DFT results

DFT (r2SCAN) run on reduced-density amorphous InGaZnO4 (ρ = 4.75 g cm⁻³), O atom (bonded to 2 Ga and 1 Zn; 3.45 Å from the defect) at an O vacancy holding two H (charge +2; as one H on metal and a hydroxyl; the missing O was bonded to 1 Ga and 2 Zn; nearest metals Ga at 1.8 Å, Zn at 2.5 Å, Zn at 2.8 Å, In at 3.1 Å and Ga at 3.7 Å) (remark: such values missed their lab check; a learned potential made the glass) finished: ¹⁷O QCC (C_Q) = 5.21 MHz, EFG asymmetry parameter η = 0.53